First-principles data

crystal, system, functional, remark, "average energy of the spin-majority W d-derived level within the conduction band, referenced to the valence-band maximum [eV]", "low-energy edge of the majority-spin tungsten d level in the conduction band, referenced to the valence band top [eV]", "majority-spin W d band top in the conduction band, referenced to the valence band maximum [eV]", majority-spin CB W d level occupation [%], fraction on W of the W d level in the majority-spin conduction band [%]
anatase TiO2 (I41/amd) containing 1.8×10²¹ cm⁻³ substitutional W on Ti sites (6.25% site fraction), "periodically repeated neutral dopants, lattice constants fixed at the undoped r2SCAN values, no SOC", TASK on r²SCAN geometries, not checked against measurements, 3.52, 2.80, 3.85, 54, 44